Calculated properties

ordered TaSe1.5S0.5 (P-6m2, no. 187)
functional: DFT-HSE06
largest unsigned sphere-projected magnetic moment among tantalum sites: 0.47 Bohr magnetons

LiMn2O8P2 (P21, no. 4)
functional: DFT-HSE06
largest unsigned sphere-projected magnetic moment among manganese sites: 4.14 Bohr magnetons

F6SrU (Fm-3m, no. 225)
functional: DFT-HSE06
largest unsigned sphere-projected magnetic moment among uranium sites: 1.67 Bohr magnetons

TlCuIF2 (P21/m)
functional: DFT-HSE06
largest unsigned sphere-projected magnetic moment among copper sites: 0.68 Bohr magnetons
largest unsigned sphere-projected magnetic moment among iodine sites: 0.13 Bohr magnetons

FeIrMgO6 (P-31c, no. 163)
functional: DFT-HSE06
largest unsigned sphere-projected magnetic moment among iron sites: 4.01 Bohr magnetons
largest unsigned sphere-projected magnetic moment among iridium sites: 0.78 Bohr magnetons

Ba3IrMgO6 (R-3c, no. 167)
functional: DFT-HSE06
largest unsigned sphere-projected magnetic moment among iridium sites: 0.51 Bohr magnetons

SrLa2Co3O9 (P-1)
functional: DFT-HSE06
largest unsigned sphere-projected magnetic moment among cobalt sites: 1.86 Bohr magnetons
largest unsigned sphere-projected magnetic moment among oxygen sites: 0.12 Bohr magnetons

TiFeIrGa (F-43m)
functional: DFT-HSE06
largest unsigned sphere-projected magnetic moment among iron sites: 0.81 Bohr magnetons

O12Sc6Tc (R-3, no. 148)
functional: DFT-HSE06
largest unsigned sphere-projected magnetic moment among technetium sites: 0.57 Bohr magnetons

CeCoF6K (P-31c, no. 163)
functional: DFT-HSE06
largest unsigned sphere-projected magnetic moment among cobalt sites: 2.66 Bohr magnetons
largest unsigned sphere-projected magnetic moment among cerium sites: 0.94 Bohr magnetons

F6HgIn (P-1, no. 2)
functional: DFT-HSE06
largest unsigned sphere-projected magnetic moment among mercury sites: 0.38 Bohr magnetons
largest unsigned sphere-projected magnetic moment among fluorine sites: 0.15 Bohr magnetons

manganese selenate (MnSeO4) (Pmn21, no. 31)
functional: DFT-HSE06
largest unsigned sphere-projected magnetic moment among manganese sites: 4.27 Bohr magnetons
measured: MnSeO4 (β, ZnSO4 type, Pnma): ordered moment = 4.95 μB (for Mn, 5 K, neutron diffraction)

Cl3FMnTl2 (Immm, no. 71)
functional: DFT-HSE06
largest unsigned sphere-projected magnetic moment among manganese sites: 4.13 Bohr magnetons

KNiH9C2O10 (P-1, no. 2)
functional: DFT-HSE06
largest unsigned sphere-projected magnetic moment among nickel sites: 1.74 Bohr magnetons

As2Cd2CuO8 (P-1, no. 2)
functional: DFT-HSE06
largest unsigned sphere-projected magnetic moment among copper sites: 0.76 Bohr magnetons

AlNiO4Sc (Imma, no. 74)
functional: DFT-HSE06
largest unsigned sphere-projected magnetic moment among nickel sites: 1.71 Bohr magnetons